First-principles data

Within r2SCAN-D4//ωB97X-D3(BJ), the gas-phase dissociative ionization e⁻ + IrOBr4 → IrBr4⁺ + O + 2 e⁻ (remark: not checked against measurements) is found to have a thermochemical onset at 0 K of 11.94 eV.
Within r2SCAN+rVV10, the band of the C-C stretch of CH bonded to two C (mixed with the bend of CH bonded to two C; skeletal bend at Si bonded to C and three O; the 3rd highest in wavenumber of 4 such; one mode per cell) at the reacting site after the step O-H* + SiPh(OMe)3 → O-SiPh(OMe)2* + MeOH on OH-terminated amorphous SiO2 (4.1 OH nm⁻²) (lateral cell size 1.5 nm²) (remark: such values missed their lab check in r2SCAN+rVV10; one small patch, and a learned potential made the glass; the product may have lower forms) is found to have a harmonic vibrational wavenumber ν̃ of 1324 1/cm.